First-principles data

Task: estimate the r2SCAN+rVV10 result for BaCdOS (P6₃mc).
Answer: share of O p in the valence edge 59 %

Q: What does r2SCAN give for KAgTa2O6 (R32)?
A: The share of O p in the valence edge is 60 % and the share of Ag d in the valence edge is 38 %.

Task: estimate the r2SCAN result for BaCu₂O₂ (I4₁/amd).
Answer: share of O p in the valence edge 20 % and share of Cu d in the valence edge 63 %

Q: What does r2SCAN give for LiNi₂O₄ (Imma)?
A: The share of O p in the valence edge is 60 %.

Q: What does r2SCAN give for rock-salt NiO?
A: The share of O p in the valence edge is 24 %.

Q: What does r2SCAN give for BaInO2Cl (P4mm)?
A: The share of O p in the valence edge is 93 %.

Task: estimate the r2SCAN+rVV10 result for Pb2OI2 (C2/m).
Answer: share of O p in the valence edge 7 %

Q: What does r2SCAN give for Ba₄Cd₃O₄S₃ (P6₃mc)?
A: The share of O p in the valence edge is 78 %.

Q: What does r2SCAN give for Ba₃Sc₂O₅Cl₂ (I4/mmm)?
A: The share of O p in the valence edge is 93 %.

Task: estimate the r2SCAN+rVV10 result for Ba2OSe (P4/nmm).
Answer: share of O p in the valence edge 31 %